{"compound": "amorphous InGaZnO4", "system": "O atom (bonded to 3 Ga; 3.28 Å from the defect) at interstitial H (charge -1; as a hydroxyl; nearest metals In at 2.6 Å, Zn at 2.6 Å, Ga at 2.7 Å, Ga at 2.8 Å and In at 3.0 Å)", "method": "LAK on r²SCAN geometries", "remark": "such values missed their lab check; a learned potential made the glass; metals trap two of the electrons, and in HSE06 such forms are almost never as stable as charge +1; includes a lasting rearrangement of the glass", "C_Q(¹⁷O) [MHz]": 3.98}